Calculated properties

compound; symmetry; method; cell volume per atom [Å^3/atom]
Rb2NiCl6 (rubidium nickel chloride); Fm-3m; r²SCAN+rVV10; 25.1